Calculated properties

PBEsol gives CdZnIn4O8 (F-43m) (+1% biaxial strain in the (110) plane) a volume per atom of 13.4 Å3/atom. PBE+U predicts that CaMn3Ge4O12 (Im-3) has a highest spin magnetic moment among all atomic sites of 4.630 μ_B. r²SCAN gives ordered Zr0.5Ti0.5WSi2 (Pm) a N(E) within ~0.2 eV of EF of 0.607 states/eV per atom. MACE-MPA-0 (machine-learned potential) gives CaCd2ZnO4 (Cm) a ΔHf of -1.69 eV/atom. HSE06 gives ordered Mg0.5Cd0.5Te (R3m) (+1.5% (0001) biaxial strain, out-of-plane dimension fixed) a calculated minimum direct energy gap of 2.065 eV. PET-OMat-S (machine-learned potential) predicts that NiCd4 (Im-3m) has a shear modulus (VRH average) of 26.43 GPa, a Young's modulus (Voigt–Reuss–Hill average) of 67.98 GPa, a second-order elastic constant C11 of 89.40 GPa, a second-order elastic constant C12 of 34.65 GPa, a second-order elastic constant C44 of 25.82 GPa and a VRH Poisson's ratio of 0.286. r²SCAN predicts that BiTaSe4 (Cm) (+2% (100) biaxial strain) has a N(E) within ~0.2 eV of EF of 0.281 states/eV per atom. PET-OMAD-S (machine-learned potential) gives NbMoN2 (P-3m1) (-4.5% [0001] uniaxial strain, lateral dimensions fixed) a strain-induced change in total energy of 50.37 meV per atom and a uniaxial tensile stress (negative in compression) of -36.55 GPa.